{"formula": "Hf3NiBe2Al3", "sg": "P-62m", "xc": "r2SCAN meta-GGA", "Hf 5d PDOS at E_F (states/eV/Hf atom)": 0.51, "Ni 3d PDOS at E_F (states/eV/Ni atom)": 0.25, "Al 3p PDOS at E_F (states/eV/Al atom)": 0.16}
{"formula": "LaCr2Si2C", "sg": "P4/mmm", "xc": "r2SCAN meta-GGA", "La 5d PDOS at E_F (states/eV/La atom)": 0.56, "La 4f PDOS at E_F (states/eV/La atom)": 0.076, "Cr 3d PDOS at E_F (states/eV/Cr atom)": 0.69, "Si 3p PDOS at E_F (states/eV/Si atom)": 0.18, "C 2p PDOS at E_F (states/eV/C atom)": 0.16}
{"formula": "Ca5Cu2Cd", "sg": "I4/mcm", "xc": "r2SCAN meta-GGA", "Ca 3d PDOS at E_F (states/eV/Ca atom)": 0.55, "Cu 3d PDOS at E_F (states/eV/Cu atom)": 0.045, "Cd 4d PDOS at E_F (states/eV/Cd atom)": 0.006}
{"formula": "Pd4PtIn5", "sg": "P4/mmm", "xc": "r2SCAN meta-GGA", "Pd 4d PDOS at E_F (states/eV/Pd atom)": 0.20, "Pt 5d PDOS at E_F (states/eV/Pt atom)": 0.27, "In 5s PDOS at E_F (states/eV/In atom)": 0.085, "In 5p PDOS at E_F (states/eV/In atom)": 0.27}
{"formula": "V2Fe3", "sg": "I4/mmm", "xc": "r2SCAN meta-GGA", "V 3d PDOS at E_F (states/eV/V atom)": 0.65, "Fe 3d PDOS at E_F (states/eV/Fe atom)": 0.40}
{"formula": "Ca3GaSb3", "sg": "Pnma", "xc": "r2SCAN+rVV10", "Ca 3d PDOS at E_F (states/eV/Ca atom)": 0.002, "Ga 4s PDOS at E_F (states/eV/Ga atom)": 0.008, "Ga 4p PDOS at E_F (states/eV/Ga atom)": 0.001, "Sb 5s PDOS at E_F (states/eV/Sb atom)": 0.001, "Sb 5p PDOS at E_F (states/eV/Sb atom)": 0.011}
{"formula": "MoSi2-type FeAl2", "xc": "r2SCAN meta-GGA", "Fe 3d PDOS at E_F (states/eV/Fe atom)": 0.009, "Al 3p PDOS at E_F (states/eV/Al atom)": 0.006}
{"formula": "Pt3Si", "sg": "P21/m", "xc": "r2SCAN meta-GGA", "Pt 5d PDOS at E_F (states/eV/Pt atom)": 0.30, "Si 3p PDOS at E_F (states/eV/Si atom)": 0.20}
{"formula": "TiZnInGa", "sg": "Pmmm", "xc": "r2SCAN meta-GGA", "Ti 3d PDOS at E_F (states/eV/Ti atom)": 0.82, "Zn 3d PDOS at E_F (states/eV/Zn atom)": 0.008, "In 5s PDOS at E_F (states/eV/In atom)": 0.010, "In 5p PDOS at E_F (states/eV/In atom)": 0.12, "Ga 4s PDOS at E_F (states/eV/Ga atom)": 0.013, "Ga 4p PDOS at E_F (states/eV/Ga atom)": 0.11}
{"formula": "Sr6Nb7O21", "sg": "R-3", "xc": "r2SCAN meta-GGA", "Sr 4d PDOS at E_F (states/eV/Sr atom)": 0.034, "Nb 4d PDOS at E_F (states/eV/Nb atom)": 0.90, "O 2p PDOS at E_F (states/eV/O atom)": 0.045}
{"formula": "Ca2Pd5InGe2", "sg": "P4/mbm", "xc": "r2SCAN meta-GGA", "Ca 3d PDOS at E_F (states/eV/Ca atom)": 0.20, "Pd 4d PDOS at E_F (states/eV/Pd atom)": 0.23, "In 5s PDOS at E_F (states/eV/In atom)": 0.083, "In 5p PDOS at E_F (states/eV/In atom)": 0.26, "Ge 4s PDOS at E_F (states/eV/Ge atom)": 0.081, "Ge 4p PDOS at E_F (states/eV/Ge atom)": 0.52}
{"formula": "Nb5Mn4P4", "sg": "I4/m", "xc": "r2SCAN meta-GGA", "Nb 4d PDOS at E_F (states/eV/Nb atom)": 0.62, "Mn 3d PDOS at E_F (states/eV/Mn atom)": 0.75, "P 3p PDOS at E_F (states/eV/P atom)": 0.076}
{"formula": "perovskite LaPdO3", "xc": "r2SCAN meta-GGA", "La 5d PDOS at E_F (states/eV/La atom)": 0.037, "La 4f PDOS at E_F (states/eV/La atom)": 0.012, "Pd 4d PDOS at E_F (states/eV/Pd atom)": 0.86, "O 2p PDOS at E_F (states/eV/O atom)": 0.20}
{"formula": "Mg3IrIn", "sg": "P21/m", "xc": "r2SCAN meta-GGA", "Ir 5d PDOS at E_F (states/eV/Ir atom)": 0.42, "In 5s PDOS at E_F (states/eV/In atom)": 0.081, "In 5p PDOS at E_F (states/eV/In atom)": 0.45}
{"formula": "LaRuGeF", "sg": "P4/nmm", "xc": "r2SCAN meta-GGA", "La 5d PDOS at E_F (states/eV/La atom)": 0.26, "La 4f PDOS at E_F (states/eV/La atom)": 0.067, "Ru 4d PDOS at E_F (states/eV/Ru atom)": 0.45, "Ge 4s PDOS at E_F (states/eV/Ge atom)": 0.037, "Ge 4p PDOS at E_F (states/eV/Ge atom)": 0.23, "F 2p PDOS at E_F (states/eV/F atom)": 0.020}
{"formula": "MgZrAgZn", "sg": "F-43m", "xc": "r2SCAN meta-GGA", "Zr 4d PDOS at E_F (states/eV/Zr atom)": 1.02, "Ag 4d PDOS at E_F (states/eV/Ag atom)": 0.073, "Zn 3d PDOS at E_F (states/eV/Zn atom)": 0.011}